Simulation summary

Ca$_3$Ga$_8$ in Immm | rev-vdW-DF2 (remark: doubtful: it includes the strain energy of another functional's geometry) | E$_f$ -0.4 eV per atom
ReRu in P3m1 | DFT (PBEsol) | E$_f$ -0.1 eV per atom
CaSeO$_4$ in F$\bar{4}$3m | DFT (PBEsol) | E$_f$ -1.3 eV per atom; vs experimental value: CaSeO4 (phase not stated): formation enthalpy -265.25 kcal/mol, or -1.9171 eV/atom (298 K)
Sr$_2$CaTi$_3$O$_9$ in P4/mmm | DFT (PBEsol) | E$_f$ -3.2 eV per atom
LiAsI$_4$ in C2/m | r2SCAN+D3(BJ) | E$_f$ -0.8 eV per atom
Au$_2$NiAg in F$\bar{4}$3m | PET-OMat-S (machine-learned potential) | E$_f$ 0.1 eV per atom
In$_4$TeSe$_2$S in P3m1 | PBE+D3(BJ) | E$_f$ -0.4 eV per atom
BaCaHf2O6 in I4mm | DFT-LDA | E$_f$ -3.6 eV per atom
ordered Pt$_2$Ge$_{1.5}$Si$_{1.5}$ in Pm | SevenNet-0 (machine-learned potential) | E$_f$ -0.5 eV per atom
In$_4$PAsSb$_2$ in P1 | DFT-LDA (remark: doubtful: it includes the strain energy of another functional's geometry) | E$_f$ -0.1 eV per atom
TiPtNi$_2$Si$_8$ in Cmmm | BLYP (remark: doubtful: it includes the strain energy of another functional's geometry) | E$_f$ 0.0 eV per atom
Ni4HfZrSi4 in Cmmm | MACE-MPA-0 (machine-learned potential) | E$_f$ -0.8 eV per atom
ordered Si$_{0.5}$Ge$_{0.25}$Sn$_{0.25}$ in P$\bar{6}$m2 | DFT (PBE) (remark: doubtful: it includes the strain energy of another functional's geometry) | E$_f$ 0.1 eV per atom
ordered Sn$_{0.25}$Ge$_{0.625}$Si$_{0.125}$ in P3m1 | rSCAN | E$_f$ 0.1 eV per atom
ScInN2 in Cmmm | DFT (PBEsol) (remark: doubtful: it includes the strain energy of another functional's geometry) | E$_f$ -0.9 eV per atom
In$_3$Ga$_2$NSb$_4$ in R3m | PET-OMAD-S (machine-learned potential) | E$_f$ 0.1 eV per atom
V$_5$P$_4$Br$_4$ in Cm | DFT (PBE) | E$_f$ -0.5 eV per atom
WNbTe4 in P21/m, No. 11 | DFT-LDA (remark: doubtful: it includes the strain energy of another functional's geometry) | E$_f$ -0.2 eV per atom
Fe5Pt3Ni4 in Pm | r2SCAN meta-GGA (remark: doubtful: it includes the strain energy of another functional's geometry) | E$_f$ -0.2 eV per atom
spinel CdGa2O4 in Fd-3m | DFT (PBE) | E$_f$ -1.6 eV per atom; vs experimental value: formation enthalpy -324.1 kcal/mol, or -2.008 eV/atom (298 K)
ordered Mg$_{0.125}$Cd$_{0.875}$O in Pm | DFT (PBEsol) | E$_f$ -1.2 eV per atom
Chevrel phase LuMo$_6$S$_8$ | SevenNet-l3i5 (machine-learned potential) | E$_f$ -0.9 eV per atom
B2 TiAl | SCAN | E$_f$ -0.3 eV per atom; vs experimental value: TiAl (P4/mmm): formation enthalpy -17.4 kcal/mol (298 K)
PbSi11 in P3m1 | MACE-MPA-0 (machine-learned potential) | E$_f$ 0.1 eV per atom